DFT results

| formula | space group | system | theory | remark | result |
|---|---|---|---|---|---|
| yttrium aluminum nitride (YAl3N4) | Cm | vanadium-for-Y substitution, an ordered alloy, in the growth that favours it most, with chemical potentials relative to the elements of -0.57 eV for V and -1.79 eV for Y | r²SCAN with HSE06 band edges | the host itself is unstable; the chemical potentials are unsure; not checked against measurements | formation energy with Fermi level at valence band top (charge +2) -5.18 eV; formation energy with Fermi level at valence band top (charge +1) -3.50 eV; formation energy with Fermi level at valence band top (charge 0) -0.82 eV; formation energy with Fermi level at valence band top (charge -1) 3.14 eV; formation energy with Fermi level in mid gap -1.65 eV |
| solid Co(hfac)2(H2O)2 | - | molecular crystal, space group C2/c, 2 formula units per primitive cell | rev-vdW-DF2 | the crystal has an imaginary mode | density 2.115 g/cm³; lattice constant along the unique axis 8.022 Å |
| bare, unpassivated (100) MgO | - | C atom (bonded to 2 H, C and Al; one of 3 alike) of intact adsorbed AlEt3, coverage 0.71 per nm² | r²SCAN ΔSCF on r²SCAN+rVV10 geometries | its lab check passed, but had no case like this | core-level C 1s binding energy (from the vacuum level of the adsorbate-free surface, calibrated to one measured line) 287.69 eV |
| In-Ga-O in the amorphous phase (In:Ga at. ratio 2:1) | - | Ga atom (bonded to 4 O; to 5 O without the defect; 3.01 Å from the defect) at an O vacancy holding two H (charge +2; as one H on metal and a hydroxyl; the missing O was bonded to 2 In and 2 Ga; nearest metals Ga at 1.9 Å, In at 2.2 Å, In at 2.3 Å, Ga at 3.3 Å and Ga at 3.5 Å) | r2SCAN | not checked against measurements; a learned potential made the glass; without the cell's charged background, about 0.2 eV higher per unit of positive charge; with the core hole its sign may differ | initial-state Ga 1s binding-energy shift (relative to its element's mean in the defect-free film) 0.31 eV; initial-state Ga 1s binding-energy shift (relative to the same atom without the defect) 0.21 eV |
| HfZrO4 | Pc | Mg on Hf's site next to interstitial H, polar orthorhombic phase, Hf and Zr in alternate (001) planes, charge 0, spin 1/2, about C1 symmetry, nucleus: O with 2 Zr at 2.05 to 2.14 Å and 1 Hf at 2.15 Å, 2.78 Å from the atom with the most spin | HSE06 | this charge is never the stable one | net p spin on the atom (in its PAW sphere) 0.020 electrons |
| •N=Si2 center near the Si3N4 interface with polar Al0.25Ga0.75N surfaces | - | 5.4 Å into the amorphous Si3N4 from interface 1, the metal face, (0001), of Al0.25Ga0.75N against Si3N4 | HISS | one site in one model; shallow levels aren't counted | stable charge with the Fermi level at the VBM of Al0.25Ga0.75N 1 e; stable charge with the Fermi level at the CBM of Al0.25Ga0.75N -1 e |
| GaAl3P4 | P-43m | Br on P's site, an ordered alloy | r2SCAN | this charge state isn't settled | Bader charge of the Br atom (defect charge +2) -0.83 e; Bader charge of the Br atom (defect charge 0) -0.89 e |
| pristine (100) face of TiC | - | ordered monolayer of the thiol C8H18S (R-SH → RS* + ½ H2, R = octyl) | rev-vdW-DF2 | not checked against measurements; a small difference, which magnifies errors | reaction energy per added molecule (on going from 3.57 to 4.29 per nm², negative if favourable) -0.2 eV; reaction energy per added molecule (on going from 4.29 to 5.36 per nm², negative if favourable) -1.2 eV |